Calculated properties

rev-vdW-DF2 predicts that the reaction tmm* → CH2C(CH)CH2* + H* on Ru(10-11) (tmm: trimethylenemethane) has a breaking C-H bond distance at the TS of 1.65 angstrom, an abs(ν_imag) at the TS, rigid slab of 832 cm⁻¹, a Bader charge on the adsorbate in the transition state (net) of -0.60 e and a ΔZPE‡ (forward) of -0.12 eV.